First-principles data

Task: estimate the r2SCAN+rVV10 result for trirutile Al2TeO6.
Answer: density 5.36 g/cm³, formation energy ΔE_cp relative to the most competing phases -131 meV/atom and atomisation energy per atom 5.46 eV atom⁻¹

Task: estimate the r2SCAN+rVV10 result for YCuOSe [P4/nmm, tetragonal].
Answer: density 6.37 g/cm³, formation energy ΔE_cp relative to the most competing phases 8 meV/atom and atomisation energy per atom 5.72 eV atom⁻¹

Task: estimate the r²SCAN result for ZrPtZn2 [Fm-3m, cubic].
Answer: density 11.11 g/cm³, atomisation energy per atom 4.17 eV atom⁻¹ and density of states at the Fermi energy 0.319 per eV per atom

Q: What does r²SCAN give for CeOs2Si2 [I4/mmm]?
A: The density is 11.11 g/cm³, the formation energy ΔE_cp relative to the most competing phases is -110 meV/atom, the atomisation energy per atom is 6.69 eV atom⁻¹ and the density of states at the Fermi energy is 0.83 per eV per atom.

Q: What does r²SCAN give for AcIrGaSn2 [P4/nmm] (no spin)?
A: The density is 9.97 g/cm³, the atomisation energy per atom is 4.65 eV atom⁻¹ and the density of states at the Fermi energy is 0.359 per eV per atom.

Q: What does r²SCAN give for Ni4CdAs2 [P4_2/mnm, tetragonal]?
A: The density is 8.56 g/cm³, the atomisation energy per atom is 3.75 eV atom⁻¹ and the density of states at the Fermi energy is 0.528 per eV per atom.

Q: What does r²SCAN give for MoIr3 [P63/mmc]?
A: The density is 19.42 g/cm³, the formation energy ΔE_cp relative to the most competing phases is -68 meV/atom, the atomisation energy per atom is 7.11 eV atom⁻¹ and the density of states at the Fermi energy is 0.53 per eV per atom.

Task: estimate the r2SCAN+rVV10 result for TlBiO2 [P2_1/m, monoclinic].
Answer: density 8.97 g/cm³, formation energy ΔE_cp relative to the most competing phases 38 meV/atom and atomisation energy per atom 3.72 eV atom⁻¹

Q: What does r2SCAN+rVV10 give for NaCl-type LaTe?
A: The density is 6.56 g/cm³, the formation energy ΔE_cp relative to the most competing phases is -109 meV/atom, the atomisation energy per atom is 5.21 eV atom⁻¹ and the density of states at the Fermi energy is 0.69 per eV per atom.
In the lab, it shows a density of 6.68 g/cm³ (cubic, theoretical density).

Task: estimate the r2SCAN+rVV10 result for LaI2 [C2/m, monoclinic].
Answer: density 5.28 g/cm³, formation energy ΔE_cp relative to the most competing phases 37 meV/atom and atomisation energy per atom 4.00 eV atom⁻¹

Q: What does r2SCAN+rVV10 give for ordered CsI0.5Br0.5 [Fm-3m, cubic]?
A: The density is 4.57 g/cm³, the formation energy ΔE_cp relative to the most competing phases is 18 meV/atom and the atomisation energy per atom is 3.04 eV atom⁻¹.

Q: What does r²SCAN give for orthorhombic WP?
A: The density is 12.27 g/cm³, the formation energy ΔE_cp relative to the most competing phases is 34 meV/atom, the atomisation energy per atom is 6.07 eV atom⁻¹ and the density of states at the Fermi energy is 0.37 per eV per atom.
As measured, WP (Pnma) has a density of 12.3 g/cm³ (MnP-type).

Task: estimate the r²SCAN result for baddeleyite-type TaON.
Answer: density 10.95 g/cm³, formation energy ΔE_cp relative to the most competing phases -53 meV/atom and atomisation energy per atom 7.37 eV atom⁻¹

Task: estimate the GGA-PBE result for LaRuSi [P4/nmm, tetragonal].
Answer: density 6.85 g/cm³, atomisation energy per atom 5.97 eV atom⁻¹ and density of states at the Fermi energy 0.76 per eV per atom

Q: What does r²SCAN give for In2TeO6 [P321, trigonal]?
A: The density is 6.76 g/cm³, the formation energy ΔE_cp relative to the most competing phases is -96 meV/atom and the atomisation energy per atom is 4.26 eV atom⁻¹.

Q: What does r²SCAN give for ZrNi2Si2 [I4/mmm, tetragonal]?
A: The density is 6.48 g/cm³, the formation energy ΔE_cp relative to the most competing phases is -44 meV/atom, the atomisation energy per atom is 5.70 eV atom⁻¹ and the density of states at the Fermi energy is 0.52 per eV per atom.